Simulation summary

Task: estimate the PBE0 result for the C_O–In_Hf pair in monoclinic hafnia in P21/c (remark: the host may rearrange around C_O–In_Hf(+2)).
Answer: metastable (2+/+) charge transition level above the VBM 3.53 eV

Task: estimate the r2SCAN+U result for Ag2NiGaF7 (001) in Imma (terminated by F over 2 F, from the bulk band edges).
Answer: electron affinity χ 4.8 eV

Q: What does DFT (r2SCAN) give for Y6PtSe2S3 (001) in C2/m (terminated by a half layer of S over Y and Se)?
A: The isotropic surface stress f (tensile positive) is 0.2 N/m.

Q: What does DFT (r2SCAN) give for a (01-15)-oriented surface of silver aluminium selenide (AgAlSe2) in R-3m (terminated by a half layer of Ag over Se, from the bulk band edges)?
A: The valence band maximum below the vacuum level is 5.9 eV.

Task: estimate the r2SCAN with HSE06 band edges result for Cu_i in valentinite (antimony(III) oxide).
Answer: full width at half maximum of the emission band at room temperature for hole capture at charge -1 0.49 eV

Task: estimate the r2SCAN+rVV10 with HSE06 band edges result for S_Te in Ga2TeS2 in I41md (in the growth environment that most promotes this defect).
Answer: formation energy with the Fermi level at midgap 0.27 eV

Task: estimate the DFT (r2SCAN) result for monoclinic barium bismuthate (111) in C2/m (terminated by O over O and O).
Answer: isotropic surface stress f (tensile positive) 0.0 N/m

Q: What does r2SCAN with HSE06 band edges give for Nb on Hf's site in Hf7ZrO16 in P1 (site 1a at 0.02 0.02 0.5)?
A: The no. of unpaired e⁻ (charge +1) is 0.00, the no. of unpaired e⁻ (charge 0) is 1 and the no. of unpaired e⁻ (charge -1) is 2.

Task: estimate the hybrid DFT (HSE06) result for Bi5Nb3O15 (100) in Pnc2 (terminated by a half layer of Bi over 2 O, from the bulk band edges).
Answer: electron affinity χ 2.9 eV

Q: What does hybrid DFT (HSE06) give for Ca2MgAl2Si3O12 (100) in P-1 (terminated by 2 O (out of Si2O4) over Si2O2 (out of Si2O4) and O, from the bulk band edges)?
A: The valence band maximum below the vacuum level is 9.4 eV.

Task: estimate the r2SCAN+U result for the (101) surface of Mg2NiO3 in Immm (ending in MgO over NiO).
Answer: energy of occupied surface states above the valence band maximum 0.23 eV, lowest empty surface level below the bottom of the conduction band 0.94 eV and isotropic surface stress f (tensile positive) 1.7 N/m

Q: What does r2SCAN+rVV10 with HSE06 band edges give for Cl_S in RbDyS2 in R-3m (in the growth environment that most promotes this defect)?
A: The formation energy with the Fermi level at midgap is -0.33 eV.

Task: estimate the hybrid DFT (HSE06) result for Be on B's site in Ca3B2N4 in Pnnm (site 8h at 0.24 0.0 0.26) (remark: further charges may be stable).
Answer: (0/−) charge transition level above the VBM 0.67 eV and (0/−) charge transition level below the CBM 2.90 eV

Q: What does DFT (r2SCAN) give for La5ScZn4 in P4/mmm?
A: The atomic volume is 27 Å³/atom.

Task: estimate the hybrid DFT (HSE06) result for InTe2 in C2/m.
Answer: theoretical electronic band gap of a single layer 0.37 eV

Task: estimate the r2SCAN+U result for BaCoF5 (001) in P212121 (terminated by 2 F over BaF).
Answer: isotropic surface stress f (tensile positive) 0.7 N/m

Q: What does DFT (r2SCAN) give for stannite Cu2HgGeS4 (101) in I-42m (terminated by a half layer of Hg over S)?
A: The surface energy σ is 0.5 J/m².

Task: estimate the r2SCAN+rVV10 result for C2H6O6P2Pu (100) in P21/c (terminated by H over 2 H).
Answer: theoretical surface gap 1.39 eV

Q: What does hybrid DFT (HSE06) give for Cl_O in ordered Mg0.5Cd0.5O in Cm (Wyckoff position 2a (0.31, 0, 0.46))?
A: The (+/0) charge transition level above the VBM is 2.36 eV and the (+/0) charge transition level below the CBM is 0.06 eV.

Q: What does r2SCAN+rVV10 with HSE06 band edges give for Si_V in V2O3(SeO3)2 in P21/c (4e site (0.04, 0.17, 0.43)) (remark: further charges may be stable)?
A: The PL band width W(300 K) for electron capture by the 0 state is 0.66 eV.

Q: What does r2SCAN with HSE06 band edges give for Ge on As's site in Ti2Ru3As2 in R3m (site 3a at 0 0 0.25, in the growth that favours it most)?
A: The defect formation energy at the valence band maximum (q = 0) is 0.51 eV and the defect formation energy at the valence band maximum (q = -1) is 0.51 eV.

Q: What does r2SCAN+rVV10 give for a dilute Hf dopant in BaAs3 in C2/m (remark: it replaces Ba; with a chemical potential of -3.07 eV for the replaced atom)?
A: The enthalpy of solution from the pure element is 0.49 eV.

Task: estimate the r2SCAN with HSE06 band edges result for In-site Er in InAl3N4 in Cm.
Answer: number of unpaired electrons outside 4f shells in charge state +1 1 and number of unpaired electrons outside 4f shells in charge state 0 0.00

Q: What does r2SCAN with HSE06 band edges give for Al on Sn's site in BeZnSn2As4 in I-4 (site 2d at 0 0.5 0.75, in the growth that favours it most)?
A: The formation energy with the Fermi level at midgap is -0.11 eV.